compound	space group	case	method	remark	result	measured
cubic BAs	F-43m	+2.4% biaxial strain in the (001) plane, other dimensions held	LDA	-	direction-averaged hole mass mh (harmonic mean) 0.221 m_0	-
ZnCa2N2	I4/mmm, No. 139	-	PBE+D3(BJ)	-	direction-averaged hole mass mh (harmonic mean) 0.775 m_0	-
rhombohedral perovskite potassium niobate	-	-	PBE	doubtful	direction-averaged hole mass mh (harmonic mean) 1.685 m_0	-
antifluorite rubidium selenide	Fm-3m, No. 225	+2.4% (001) biaxial strain, out-of-plane dimension fixed	r2SCAN	doubtful	direction-averaged hole mass mh (harmonic mean) 2.772 m_0	-
AlSc2N3	P3m1, No. 156	-	PBEsol	doubtful	direction-averaged hole mass mh (harmonic mean) 2.656 m_0	-
NaCl-type barium telluride	-	-	PBE+D3(BJ)	-	direction-averaged hole mass mh (harmonic mean) 0.280 m_0	-
rock salt strontium telluride	-	under 0.5 GPa	WC	-	direction-averaged hole mass mh (harmonic mean) 0.326 m_0	-
MgBa3S4	Pm-3m, No. 221	-	PBE	-	direction-averaged hole mass mh (harmonic mean) 0.485 m_0; G_VRH 25.61 GPa; isotropic Young's modulus in the Voigt–Reuss–Hill (VRH) scheme 64.47 GPa; maximum phonon frequency at Γ (simulation cell) 208.9 cm-1; Poisson's ratio (Voigt–Reuss–Hill average) 0.259; longitudinal wave speed cL in a polycrystal 4.529 km/s	-
MgZnO2	P-6m2	-3% biaxial strain in the (0001) plane	PBE	-	direction-averaged hole mass mh (harmonic mean) 0.999 m_0	-
GaYN2	I-42d, No. 122	-	LDA	-	direction-averaged hole mass mh (harmonic mean) 1.012 m_0	-
GaBPSb	P3m1, No. 156	(0001) in-plane biaxial strain of +1%	PBEsol+D3(BJ)	-	direction-averaged hole mass mh (harmonic mean) 0.234 m_0	-
Ruddlesden-Popper Sr2TiO4	I4/mmm	-2% biaxial strain in the (001) plane	WC	-	direction-averaged hole mass mh (harmonic mean) 1.361 m_0; strain energy per atom 10.49 meV per atom; average in-plane stress (σxx + σyy)/2 (tensile > 0) -6.532 GPa	-
zinc blende gallium phosphide	-	-	r2SCAN	-	direction-averaged hole mass mh (harmonic mean) 0.225 m_0	hole mass = 0.6 m_e (weighted average)
beta-silicon carbide	-	-1% [001] uniaxial strain	TPSS	-	direction-averaged hole mass mh (harmonic mean) 0.505 m_0	unstrained SiC (3C, F-43m): hole mass = 0.45 m_e
antifluorite Rb2S	Fm-3m	-	r²SCAN+D4	doubtful	direction-averaged hole mass mh (harmonic mean) 2.801 m_0	-
hexagonal La2O2S	P-3m1	+2.4% biaxial strain in the (0001) plane	LAK	-	direction-averaged hole mass mh (harmonic mean) 2.174 m_0; strain energy per atom 11.39 meV per atom; average in-plane stress (σxx + σyy)/2 (tensile > 0) 3.653 GPa	-